First-principles data

According to rev-vdW-DF2//r²SCAN+rVV10, the reaction (O)2Ti(OiPr)2* + H2O → (O)2Ti(OH)(OiPr)* + iPrOH (co-reactant's ligand exchange; following O-H* + Ti(OiPr)4 → O-Ti(OiPr)3* + iPrOH and then O-H* + O-Ti(OiPr)3* → (O)2Ti(OiPr)2* + iPrOH; the grafted Ti is bonded to two O of the surface) on OH-terminated anatase TiO2(001) with 4.7 terminal OH groups per nm² (lateral cell area of 1.28 nm²) (remark: not checked against measurements) has an adsorption energy before reaction (negative if bound) of -0.58 eV, an E_rxn (separated products vs. separated reactants) of 0.32 eV, an E_rxn with the gaseous product still adsorbed, relative to the separated reactants of -0.32 eV and an E_des of the gaseous product of 0.65 eV.
According to RPBE, Ru substituting for W at the (112)[1-10] symmetric tilt grain boundary in C11b WSi2 (one solute atom per 0.82 nm²) (remark: not checked against measurements) has a solute segregation energy to the energetically preferred site from a substitutional site in bulk WSi2 (negative if bound) of -0.36 eV.
At the r²SCAN level, an extra K atom in amorphous ZnSnO3 (charge +1, mean over cells' lowest sites) (remark: this method missed its lab check; a learned potential made the glass) shows a NN distance around K of 2.46 Å.
At the HSE06+D3(BJ) level, an O vacancy near the a-Al2O3/monolayer-MoS2 interface (5.3 Å from interface 2 in a-Al2O3, coordinated by 3 Al) (remark: one site in one model; one charge is only metastable; a nearby site is lower; a lower state of another sort isn't counted; not converged with the cell's size; a lower structure may be missing; this method missed its lab check) shows a trap energy ET − EV for the +2/0 transition, with respect to the a-Al2O3 valence band of 3.66 eV and a separation between the amorphous Al2O3 conduction-band edge and the +2/0 trap level, EC − Et of 1.78 eV.
According to r²SCAN, 1.4×10²¹ cm⁻³ Be-doped InAlP2 (P-4m2 host, Al-site dopant fraction 12.5%) (ordered-alloy model, periodic arrangement of neutral dopant atoms, cell size and shape as in the undoped r2SCAN bulk) (remark: the same calculation in HSE06 missed its lab check) has a spin-orbit correction to the optical mass of the rigid-band host at equal hole concentration of 4 %.
At the r²SCAN-D4//ωB97X-D3(BJ) level, the product complex of the gas-phase silylation Rh(EtCp)(cod) + SiH4 → Rh(SiH3)(cod) + EtCpH (singlet; EtCpH: 1-ethylcyclopentadiene, cod: 1,5-cyclooctadiene) (remark: not checked against measurements) shows a ΔH_298 with respect to the isolated reactants of 32.4 kJ/mol.
According to GGA-PBEsol, zinc-blende Al0.67Sc0.33N co-doped with 4.17% Si on the cation sublattice and 4.17% C on the anion sublattice (zero pressure, one Al30Sc16Si2C2N46 SQS) (remark: not checked against measurements) has an energy difference from the wurtzite phase, E − E_wurtzite of 97.7 meV per formula unit.
At the optB88-vdW on rev-vdW-DF2 geometries level, an ordered monolayer of the thiol C12H10S (R-SH → RS* + ½ H2, R = biphenyl-4-yl) on bare Ni(111) substrate (coverage 4.81 molecules nm⁻², 2 per surface cell) (remark: not checked against measurements) shows a monolayer formation energy per molecule from the uncoated substrate and the vapor (negative values favorable) of -2.45 eV.
At the r²SCAN+rVV10//rev-vdW-DF2 level, the reaction SiHN(C(CH3)(NCH3))(CH3)* → SiN(C(CH3)(NCH3))(CH3)* + H* on Co/Si-terminated CoSi2(110) (remark: not checked against measurements) shows a reaction energy at infinite separation of the adsorbed species of -0.59 eV.
According to r²SCAN molecular dynamics, the recoil ejection of Si(OH) from the surface of OH/H-terminated Si0.5Ge0.5(100), OH on dimer Si and H on dimer Ge, on alternate sides of the row (kick along the outward normal to the group Si(OH) as a whole, which has 2 Si-Ge and 1 Si-Si bonds to the surface and whose Si lies 2.13 Å below the highest atom, 1.22 nm² cell at 0 K, one trajectory after a recoil of 8.098 eV) has a max. Si(OH) restoring force of 4.38 eV/Å, an outward normal displacement Δz of Si(OH) at the force maximum of 1.11 Å, a θ of ejected Si(OH) (from the normal, on clearing the surface) of 33 degrees, a lateral KE of the ejected Si(OH) as it comes clear of 0.31 eV, an internal kinetic energy of Si(OH) at the moment of escape of 0.15 eV and a slab kinetic energy at the moment of Si(OH) escape of 0.65 eV.
At the r²SCAN+rVV10 level, the reaction Si-O + HBr → Si-Br + H-O of one molecule with one Si-O bond in HfSiO4 glass (at one 1.6 Å bond picked for a low transition state and for a low product, with the attacked Si bonded to 4 O, and the leaving O to 2 Si at an angle of 130° to the bond, before the molecule comes) (remark: a learned potential made the glass) shows a net charge on the attacked Si by Bader partitioning of 3.25 e and a net atomic charge of the leaving O from Bader analysis of -1.63 e.
According to optB88-vdW//rev-vdW-DF2, the reaction O2* → 2 O* on Ir(111) precovered with 2.5 Me-amd per nm² (1.61 nm² cell, Me-amd: N,N'-dimethylacetamidinate) (remark: the same calculation in rev-vdW-DF2 missed its lab check on clean surfaces' barriers; the clean surface's cell may differ in width) has a transition-state energy relative to that on the clean surface, both referenced to the gas phase of -0.43 eV.
According to HSE, Sn on C's site next to a vacancy of C in C [Fd-3m] (charge +1, spin 1/2, about C2h symmetry, nucleus: C with 3 C at 1.51 to 1.52 Å and 1 Sn at 2.10 Å, 2.85 Å from the atom with the most spin, mean of 4 alike) has a ¹³C isotropic hyperfine parameter a_iso of 21.2 MHz, an axial component b of the carbon-13 hyperfine tensor (A∥ = a + 2b) of 8.63 MHz, a Voronoi atomic spin population ρ of 0.069 electrons, a l = 0 projected spin population in the atom's PAW sphere of 0.004 electrons and a site-projected net spin of p character (PAW sphere) of 0.045 electrons.
At the r²SCAN+rVV10//rev-vdW-DF2 level, the ligand dissociation step on Cu(111) (BH2OC(CF3)(CHC(CF3)(O))* → hfac* + BH2*) (hfac: hexafluoroacetylacetonate) (remark: the same calculation in rev-vdW-DF2 missed its lab check; a lower, chelated state may have been missed) shows an activation barrier relative to the adsorbed reactant of 0.79 eV.
At the optB88-vdW//rev-vdW-DF2 level, Ti(CH3)Cl3 adsorbed on the Si-terminated (111) face of C54-type TiSi2 after preadsorption of 5.9 I atoms per nm² (lateral cell area: 1.36 nm²) (remark: the same calculation in rev-vdW-DF2 missed its lab check on clean surfaces; an adsorbed state may be short-lived; the layer has a lower arrangement that the search missed; it binds differently on the clean surface) shows a change in E_ads with respect to the pristine surface (positive = less strongly bound) of 0.51 eV.
According to r²SCAN-D4//ωB97X-D3(BJ), the gas-phase dissociation Mn(OH)(acac) → Mn(acac) + OH (acac: acetylacetonato) (remark: not checked against measurements) has a BDE(0 K) of 4.23 eV.